DFT results

gaseous V2(OiPr)8 in the saturated vapor over solid V2(OiPr)8, molecular crystal, space group P-1, 1 formula unit per primitive cell; r2SCAN-D4//rev-vdW-DF2 (remark: the same calculation in rev-vdW-DF2 missed its lab check on differences between like compounds; melting and decomposition are ignored; this method overstates metal-organics' vapor pressures, on average over tenfold); mole fraction x at the 1 Torr vapor-pressure temperature: 9.1e-05
gaseous Ag2(C10H19N2)2 in the saturated vapor over solid Ag2(C10H19N2)2 (C10H19N2 has SMILES CC(C)(C)N=C1CCC(C)(C)[N-]1), molecular crystal, space group P21/c, 2 formula units per primitive cell; rev-vdW-DF2 (remark: this method missed its lab check on differences between like compounds; melting and decomposition are ignored; this method overstates metal-organics' vapor pressures, on average over tenfold; a very soft mode may overstate the entropy and pressure; this functional's sublimation energies depend on the pseudopotentials); mole fraction x at the 1 Torr vapor-pressure temperature: 1
gaseous InC12H33OSi3 in the saturated vapor over solid In2(C4H11OSi)2(CH2SiMe3)4 (C4H11OSi has SMILES C[Si](C)(C)C[O-], CH2SiMe3 has SMILES C[Si](C)(C)[CH2-]), molecular crystal, space group P-1, 2 formula units per primitive cell, hypothetical packing copied from the Ga analogue; rev-vdW-DF2 (remark: this method missed its lab check on differences between like compounds; melting and decomposition are ignored; this method overstates metal-organics' vapor pressures, on average over tenfold; a very soft mode may overstate the entropy and pressure; this functional's sublimation energies depend on the pseudopotentials); mole fraction x at the 1 Torr vapor-pressure temperature: 0.00041
gaseous Mn2(C4H14NSi2)4 in the saturated vapor over solid Mn2(C4H14NSi2)4 (C4H14NSi2 has SMILES C[SiH](C)[N-][SiH](C)C), molecular crystal, space group P-1, 1 formula unit per primitive cell; r2SCAN-D4//rev-vdW-DF2 (remark: the same calculation in rev-vdW-DF2 missed its lab check on differences between like compounds; melting and decomposition are ignored; this method overstates metal-organics' vapor pressures, on average over tenfold; the crystal's bond lengths may be wrong, to judge by measurements; a very soft mode may overstate the entropy and pressure); mole fraction x at the 1 Torr vapor-pressure temperature: 0.99
gaseous GaC9F6H16NO2 in the saturated vapor over solid Ga2(C7H10F6NO2)2(Me)4 (C7H10F6NO2 has SMILES COCCNCC([O-])(C(F)(F)F)C(F)(F)F), molecular solid, space group: P21/c, formula units per primitive cell: 2, packing: hypothetical, from the In analog; r2SCAN-D4//rev-vdW-DF2 (remark: the same calculation in rev-vdW-DF2 missed its lab check on differences between like compounds; melting and decomposition are ignored; this method overstates metal-organics' vapor pressures, on average over tenfold; the molecule's bonds changed as the crystal relaxed, so its structure may be wrong; the molecule's bonding changes as it leaves the crystal); mole fraction x at the 1 Torr vapor-pressure temperature: 1